Simulation summary

Mg3Cd2Zn3O8 [P3m1] by PBE0-1/3 → calculated widest band gap in the vicinity of the Fermi level 3.704 eV, calculated energy separation between the highest filled and lowest empty states 3.704 eV